CeYO2S in P3m1; r2SCAN; ⟨q_Bader⟩(Ce): 2.02 e; ⟨q_Bader⟩(Y): 2.17 e; ⟨q_Bader⟩(O): -1.40 e; ⟨q_Bader⟩(S): -1.39 e
orthorhombic ZnIr3B2 in #51; r2SCAN; C44: 56.2 GPa; C55: 86.8 GPa; C66: 117 GPa
tetragonal Mg3Ge2 in #96; r2SCAN; formation energy per atom: -0.13 eV per atom
triclinic Co5ZnBa6Si6O24 in #1; r2SCAN+U; net magnetization: 0.07 μ_B/atom
monoclinic Au2Pd3Mg4 in #12; r2SCAN; B_0: 107 GPa
Hf4CuAlN2 in P-6m2; r2SCAN; magnitude of e²qQ/h at the Al site: 16.1 MHz; position of the highest-frequency peak in the aluminum NQR spectrum: 4.83 MHz; V_zz at the N nucleus: -0.34 ×10²¹ V/m²; EFG asymmetry (N): 0.00; magnitude of e²qQ/h at the N site: 0.168 MHz; position of the highest-frequency peak in the nitrogen NQR spectrum: 0.126 MHz
orthorhombic Sn4Pd2Sr in #62; r2SCAN; ⟨q_Bader⟩(Sr): 1.34 e; ⟨q_Bader⟩(Pd): -0.85 e; ⟨q_Bader⟩(Sn): 0.09 e
tetragonal Zn8Ni4Sc in #139; r2SCAN; Sc 3d orbital occupancy per atom: 2.1; band center ε_3d − E_F of occupied Sc states: -2.05 eV; Ni 3d orbital occupancy per atom: 9.0; band center ε_3d − E_F of occupied Ni states: -1.87 eV; Zn 3d orbital occupancy per atom: 10; band center ε_3d − E_F of occupied Zn states: -7.47 eV